Formula & System & Functional & Calculated bandgap [eV] \\
\hline
gadolinium diboride (GdB₂) & film, in (112̄0) orientation,, about 8 Å thick & DFT-HSE06 & 0.00 \\